Computed values

GGA-PBEsol gives the amorphous phase of Ru30Al45O25 (melt-quenched) (remark: its elements have begun to separate, so it may depend on the cell's size; a learned potential made the glass) a minimum O–O interatomic distance of 2.39 Å, a shortest O–Ru distance of 2.11 Å, a shortest O–Al distance of 1.70 Å, a minimum Ru–Ru interatomic distance of 2.25 Å, a shortest Ru–Al distance of 2.32 Å and a minimum Al–Al interatomic distance of 2.47 Å.
GGA-PBEsol gives O atoms randomly occupying interstitial sites in tungsten silicide (space group I4/mmm) (5.8 per 100 lattice sites) a shortest O–O distance of 2.23 Å, a shortest O–W distance of 2.02 Å, a shortest O–Si distance of 1.63 Å, a shortest W–W distance of 2.89 Å, a shortest W–Si distance of 2.36 Å and a shortest Si–Si distance of 2.31 Å.
GGA-PBEsol predicts that O atoms randomly occupying interstitial sites in ruthenium monosilicide (space group Pm-3m) (11.8 per 100 lattice sites) (remark: many defects may have changed form on relaxing; a cell changed shape, which a film might not allow) has a shortest O–O distance of 2.35 Å, a shortest O–Ru distance of 2.03 Å, a shortest O–Si distance of 1.67 Å, a shortest Ru–Ru distance of 2.67 Å, a shortest Ru–Si distance of 2.25 Å and a shortest Si–Si distance of 2.50 Å.
GGA-PBEsol predicts that O atoms randomly occupying interstitial sites in zirconium trialuminide (space group I4/mmm) (D023 structure, 2.9 per 100 lattice sites) has a shortest O–O distance of 2.56 Å, a shortest O–Zr distance of 2.16 Å, a shortest O–Al distance of 1.82 Å, a shortest Zr–Zr distance of 3.87 Å, a shortest Zr–Al distance of 2.77 Å and a shortest Al–Al distance of 2.65 Å.
GGA-PBEsol predicts that randomly placed interstitial O atoms in Pd2Si (space group P-62m) (12.2 per 100 lattice sites) (remark: from only two cells; the lattice partly rebuilt itself on relaxing; a cell changed shape, which a film might not allow) has a shortest O–O distance of 2.68 Å, a shortest O–Si distance of 1.64 Å, a shortest O–Pd distance of 2.12 Å, a shortest Si–Si distance of 2.91 Å, a shortest Si–Pd distance of 2.24 Å and a shortest Pd–Pd distance of 2.60 Å.
GGA-PBEsol gives randomly distributed substitutional O on C sites in tungsten monocarbide (space group P-6m2) (11.8 per 100 lattice sites, or 24% of the C sites) a shortest O–O distance of 2.59 Å, a shortest O–C distance of 2.58 Å, a shortest O–W distance of 1.97 Å, a shortest C–C distance of 2.80 Å, a shortest C–W distance of 2.08 Å and a shortest W–W distance of 2.55 Å.
GGA-PBEsol gives randomly distributed substitutional O on C sites in tantalum(IV) carbide (space group Fm-3m) (12.0 per 100 lattice sites, or 24% of the C sites) a shortest O–O distance of 2.31 Å, a shortest O–C distance of 2.75 Å, a shortest O–Ta distance of 2.01 Å, a shortest C–C distance of 3.05 Å, a shortest C–Ta distance of 2.04 Å and a shortest Ta–Ta distance of 2.77 Å.
GGA-PBEsol gives O atoms randomly occupying interstitial sites in titanium (space group P63/mmc) (3.1 per 100 lattice sites) a shortest O–O distance of 2.91 Å, a shortest O–Ti distance of 2.03 Å and a shortest Ti–Ti distance of 2.79 Å.
GGA-PBEsol predicts that O atoms randomly occupying interstitial sites in rhodium monosilicide (space group Pnma) (3.0 per 100 lattice sites) (remark: many defects may have changed form on relaxing) has a shortest O–O distance of 3.82 Å, a shortest O–Rh distance of 1.98 Å, a shortest O–Si distance of 1.66 Å, a shortest Rh–Rh distance of 2.74 Å, a shortest Rh–Si distance of 2.25 Å and a shortest Si–Si distance of 2.50 Å.
GGA-PBEsol predicts that randomly distributed substitutional O on N sites in zirconium(III) nitride (space group Fm-3m) (5.8 per 100 lattice sites, or 12% of the N sites) has a shortest O–O distance of 3.11 Å, a shortest O–N distance of 3.15 Å, a shortest O–Zr distance of 2.27 Å, a shortest N–N distance of 3.18 Å, a shortest N–Zr distance of 2.19 Å and a shortest Zr–Zr distance of 3.08 Å.
GGA-PBEsol gives O atoms randomly occupying interstitial sites in molybdenum (space group Im-3m) (3.0 per 100 lattice sites) a shortest O–O distance of 2.56 Å, a shortest O–Mo distance of 1.95 Å and a shortest Mo–Mo distance of 2.43 Å.
GGA-PBEsol gives O atoms randomly occupying interstitial sites in niobium disilicide (space group P6222) (5.8 per 100 lattice sites) a shortest O–O distance of 2.35 Å, a shortest O–Nb distance of 2.04 Å, a shortest O–Si distance of 1.65 Å, a shortest Nb–Nb distance of 3.04 Å, a shortest Nb–Si distance of 2.34 Å and a shortest Si–Si distance of 2.30 Å.